DFT results

F-terminated m-ZrO₂(1̄11) (18.0 F nm⁻²), reaction Zr(NH3)* + 4 F* → Zr vacancy + ZrF4(NH3)(g) at a top Zr atom (originally bonded to 6 F; already out on the surface, 6.4 Å from its lattice site), rebuilt surface geometry, in-plane cell area 1.33 nm² / rev-vdW-DF2//r2SCAN+rVV10 (remark: not checked against measurements; includes a rearrangement of the surface; the surface has many rebuilt forms, and lower ones may exist; the surface is metastable, as it has a lower form) / ΔE_des of the etch product 2.13 eV
β-ZrF₄(100) with one added ZrF₄ unit, reaction ZrI* + 3 F* → ZrF3I(g) at the added Zr atom (originally bonded to 6 F), lateral cell area of 1.54 nm² / HSE06-D3(BJ)//r2SCAN+rVV10 (remark: not checked against measurements) / ΔE_des of the etch product 1.74 eV